Simulation summary

We ran r2SCAN+rVV10 on rescaled r2SCAN geometries on C trapped at a vacancy of Ru in Ru2Al3 in I4/mmm, No. 139 (C coordinated by 4 Ru and 1 Al, one Al displaced from its lattice site onto the Ru sublattice) (remark: not checked against measurements) and found that its ZPE-uncorrected E_bind(C_i–vacancy) with attraction taken as positive is 0.64 eV and its C–vacancy binding energy (relative to interstitial C, positive for attraction, with r2SCAN ZPE correction) is 0.65 eV.